Computed values

Task: estimate the mBEEF result for CsRb3Pd2H8 [P-4].
Answer: energy of mixing from Cs2PdH4 and Rb2PdH4 in the P42/mnm structure 3.368 meV/atom